{"formula": "KBaI2Br", "sg": "P4/mmm, #123", "case": "under an applied pressure of 1.5 GPa", "xc": "GGA-PBEsol", "enthalpy relative to the Pmmm phase [meV per atom]": 45.75}